Computed values

DFT (r2SCAN) run on Mg6Al2Si (P-62m) finished: V/N = 20 Å³ per atom